Task: estimate the B2GP-PLYP-D3(BJ)//ωB97X-D3(BJ) result for gaseous Ta(NtBu) (name: (tert-butylimido)tantalum) (remark: not checked against measurements).
Answer: IP_vert 6.73 eV

Task: estimate the r²SCAN result for wurtzite Al0.67Sc0.33N carrying Ca on the cation sublattice at 8.33% site occupancy and O on the anion sublattice at 8.33% site occupancy (stress-free, one quasi-random Al28Sc16Ca4N44O4 cell, uniform polarization reversal through the layered hexagonal structure) (remark: the same calculation in r2SCAN+rVV10 missed its lab check; real films switch at far lower fields).
Answer: theoretical intrinsic coercivity from the steepest slope of the polarization-reversal path, forward 14.5 MV/cm and Ec,int from the path's maximum slope, backward direction 13.8 MV/cm

Task: estimate the rev-vdW-DF2 result for the P_S substitution with a neighbouring V_S on the far side of free-standing 1L 2H-WS2 (remark: not checked against measurements).
Answer: pair binding energy (energy cost of separating the pair) for neutral pair from neutral constituents 0.07 eV

Task: estimate the ωB97X-D3(BJ) result for gaseous W(CO)2⁻ (doublet, anion of: dicarbonyltungsten).
Answer: Hirshfeld charge q(W) -0.30 e, Hirshfeld charge on each CO ligand -0.35 e, Hirshfeld spin population on the W atom 0.72 and net spin population on each carbon monoxide ligand by Hirshfeld partitioning 0.14

Q: What does ωB97X-D3(BJ) give for the abstraction TS for CoCl2(g) + CH3(g) → CoCl(g) + CH3Cl(g) (triplet path)?
A: The breaking Co–Cl bond length is 2.22 angstrom, the Mayer bond order for the Co-Cl bond being cleaved is 0.66, the length of the developing carbon–chlorine bond is 2.07 angstrom and the C–Cl Mayer bond order (forming bond) is 0.55.

Q: What does r²SCAN+rVV10 give for the etch step *MoI + *I → MoI2(g) (the Mo is an adatom, and takes I from the terrace) on Mo(110) with 3.6 I/nm² on the terrace (1.12 nm² cell) (remark: other bonds change too; the open-shell product is less sure)?
A: The ZPE correction to the reaction energy toward the non-interacting products is -0.04 eV.

Task: estimate the rev-vdW-DF2 result for an ordered monolayer of the thiol C12H26S (R-SH → RS* + H*, R = dodecyl, H* on a surface anion) on bare rutile SnO2(110) (4.66 molecules per nm², 2 per cell) (remark: not checked against measurements; sensitive to the slab's thickness; the slab's gap closes, so charge may pass between its sides).
Answer: average reaction energy per adsorbate (uncoated surface and gas as reference, negative = favourable) -2.14 eV and area-normalized reaction energy with respect to the uncoated substrate and the vapor (negative values favorable) -10.0 eV/nm²

Q: What does r²SCAN+rVV10 give for polar orthorhombic (Pca21) Hf0.5Zr0.5O2 with Mg on 3.12% of the cation sites and compensating vacancies on 1.56% of the O sites ((111) film at +3% biaxial strain, one quasi-random Zr16Hf15MgO63 cell)?
A: The effective coordination number of Mg is 5.2, the d_mean(Mg), bond length is 2.121 angstrom, the effective coordination number of Hf is 6.5, the d_mean(Hf), bond length is 2.138 angstrom, the effective coordination number of Zr is 6.4 and the d_mean(Zr), bond length is 2.151 angstrom.

Q: What does transition-state theory on ωB97M-V//r²SCAN+rVV10 give for the reaction [C6H4N3]* + Ru(EtCp)2 → EtCp* + [C6H4N3]Ru(EtCp) (Ru(EtCp)2 = bis(ethylcyclopentadienyl)ruthenium) at a full inhibitor layer of benzotriazole (bound by benzotriazole + OH* → C6H4N3* + H2O; 2.1 per nm²) on amorphous SiO2 with 4.1 OH per nm² (1.45 nm² cell, gas at 10 Pa) (remark: not checked against measurements; a higher saddle may lie on the way; from a constrained structure, not a true saddle; one patch of a glass that a learned potential made; the slab has a lower form; with estimated vibrations)?
A: The log10 k_fwd (k_fwd in s⁻¹, adsorbed reactant) at 250 °C is -34.3.

Task: estimate the RPBE//rev-vdW-DF2 result for CH3CN(a) → CH2CN(a) + H(a) on CoSi(100)-Co/Si (remark: not checked against measurements).
Answer: ΔEr (each adsorbed species calculated separately) 0.63 eV

Q: What does HSE06 give for ZrO2:Co (Pca2₁, 3.12% cation-site substitution, 1.56% of O sites vacant for charge balance) (stress-free, one quasi-random Zr31CoO63 cell) (remark: the cell is held, and may deform if free)?
A: The εr^S (static, mean) is 24.7, the clamped static relative permittivity along a (long axis) is 20.8, the static relative permittivity εr along the b axis at constant strain is 26.1 and the εc at fixed strain (static, polar axis) is 27.1.

Task: estimate the r²SCAN on r²SCAN+rVV10 geometries result for a surface Ru atom (bonded to O and 9 Ru, and to Ga of the adsorbate; 1.1 Å below the adsorbate-free surface's top heavy atom; one of 3 alike) beside reacted GaEt3 (split into C4H10Ga (on Ru) and C2H5 (on Ru)) on O(2×2)/Ru(0001) surface with hcp-site O at 1/4 ML coverage (coverage 0.99 per nm²) (remark: other products may be lower).
Answer: Ru Bader charge (ground state) 0.18 e, net Bader charge of the core-ionized ruthenium atom, core-hole charge included -0.12 e and max–min spread in initial-state Ru 3d5/2 chemical shifts among like atoms 0.19 eV